DFT results

NaLa7Ta7IO32 (space group P1, no. 1) by r2SCANh → calculated density 7.40 g cm⁻³, E_hull (compound itself excluded from the hull) 10 meV/atom
KSi18As6 (space group P-31m, no. 162) by r2SCAN → calculated density 2.75 g cm⁻³, E_hull (compound itself excluded from the hull) 37 meV/atom, cohesive energy (E_coh) 4.17 eV per atom, N(EF) 0.23 per eV per atom
Y4Th3OsGe2Si10 (space group Pm, no. 6) by r2SCAN → calculated density 6.76 g cm⁻³, E_hull (compound itself excluded from the hull) 49 meV/atom, cohesive energy (E_coh) 5.54 eV per atom, N(EF) 0.34 per eV per atom
Ru4Ga3Ge (space group Pmmm) by r2SCAN → calculated density 10.55 g cm⁻³, E_hull (compound itself excluded from the hull) 2 meV/atom, cohesive energy (E_coh) 5.01 eV per atom, N(EF) 0.77 per eV per atom
NaTl4Nb3O14 (space group R-3m, no. 166) by r2SCAN → calculated density 7.67 g cm⁻³, E_hull (compound itself excluded from the hull) 20 meV/atom, cohesive energy (E_coh) 5.01 eV per atom
Li2Ga2TiGeO8 (space group P2221) by r2SCAN → calculated density 4.73 g cm⁻³, E_hull (compound itself excluded from the hull) 44 meV/atom, cohesive energy (E_coh) 5.21 eV per atom
wurtzite-stannite Cu2ZnSiSe4 by r2SCAN → calculated density 5.27 g cm⁻³, E_hull (compound itself excluded from the hull) 4 meV/atom, cohesive energy (E_coh) 3.49 eV per atom; vs measured: density 5.25 g/cm³
Rb2Nb7O18 (space group P-3m1, no. 164) by r2SCAN → calculated density 4.43 g cm⁻³, cohesive energy (E_coh) 6.47 eV per atom, N(EF) 0.176 per eV per atom
YNi2P2 (space group I4/mmm, no. 139) by r2SCAN → calculated density 6.40 g cm⁻³, E_hull (compound itself excluded from the hull) -9 meV/atom, cohesive energy (E_coh) 5.13 eV per atom, N(EF) 0.30 per eV per atom
Be8BCl3F16 (space group Pmm2, no. 25) by r2SCAN → calculated density 1.54 g cm⁻³, E_hull (compound itself excluded from the hull) 21 meV/atom, cohesive energy (E_coh) 5.09 eV per atom
SeO2 (space group P21) by r2SCAN+rVV10 → calculated density 4.02 g cm⁻³, cohesive energy (E_coh) 3.51 eV per atom; vs measured: SeO2 (selenolite, tetragonal, P42/mbc): density 4.161 g/cm³ (299 K, X-ray diffraction)
NbXeF7 (space group P-1, no. 2) by r2SCAN+rVV10 → calculated density 3.97 g cm⁻³, E_hull (compound itself excluded from the hull) 13 meV/atom, cohesive energy (E_coh) 3.90 eV per atom
ScAlB2O6 (space group C2/c, no. 15) by r2SCAN → calculated density 3.90 g cm⁻³, E_hull (compound itself excluded from the hull) 5 meV/atom, cohesive energy (E_coh) 6.82 eV per atom
Na2La2Cu(BO3)3 (space group Ima2) by r2SCAN → calculated density 4.40 g cm⁻³, cohesive energy (E_coh) 6.12 eV per atom
BaAl2ZrO6 (space group P-1, no. 2) by r2SCAN → calculated density 4.45 g cm⁻³, E_hull (compound itself excluded from the hull) 32 meV/atom, cohesive energy (E_coh) 6.62 eV per atom
CsSc2ZrTe2 (space group P4/mmm, no. 123) by PBEsol → calculated density 5.69 g cm⁻³, N(EF) 0.52 per eV per atom
CeNb2C3 (space group P-3m1) by PBEsol → calculated density 8.02 g cm⁻³, E_hull (compound itself excluded from the hull) 32 meV/atom, N(EF) 0.49 per eV per atom
LaY(BO3)2 (space group Pmc21) by r2SCAN → calculated density 4.80 g cm⁻³, E_hull (compound itself excluded from the hull) 13 meV/atom, cohesive energy (E_coh) 7.07 eV per atom
Zr2Ti19Al39 (space group Pmmm) by r2SCAN → calculated density 3.71 g cm⁻³, E_hull (compound itself excluded from the hull) 23 meV/atom, cohesive energy (E_coh) 4.47 eV per atom, N(EF) 0.37 per eV per atom
Ag3Al2C (space group P63/mmc, no. 194) by r2SCAN → calculated density 7.32 g cm⁻³, E_hull (compound itself excluded from the hull) 131 meV/atom, cohesive energy (E_coh) 3.89 eV per atom, N(EF) 0.26 per eV per atom
CrTi2N3 (space group Immm) by r2SCAN → calculated density 5.65 g cm⁻³, E_hull (compound itself excluded from the hull) 35 meV/atom, cohesive energy (E_coh) 6.08 eV per atom, N(EF) 0.34 per eV per atom
CsAlWSi2N5 (space group P1, no. 1) by r2SCAN+rVV10 → calculated density 3.65 g cm⁻³, E_hull (compound itself excluded from the hull) 50 meV/atom, cohesive energy (E_coh) 5.76 eV per atom, N(EF) 0.16 per eV per atom
CuBeAlSiPN5 (space group C2221, no. 20) by r2SCAN → calculated density 4.12 g cm⁻³, E_hull (compound itself excluded from the hull) 85 meV/atom, cohesive energy (E_coh) 5.30 eV per atom
Mg2HfIr2 (space group I4/mmm) by r2SCAN → calculated density 12.04 g cm⁻³, cohesive energy (E_coh) 5.54 eV per atom, N(EF) 0.18 per eV per atom